formula, symmetry, theory, remark, energy of mixing from Lu2O3 and La2O3 in the P-3m1 structure [meV/atom]
LaLu₃O₆, Cm, PBEsol+D3(BJ), doubtful: it includes the strain energy of another functional's geometry, 29.74
LaLuO3, C2/m, PBEsol+D3(BJ), doubtful: it includes the strain energy of another functional's geometry, 46.02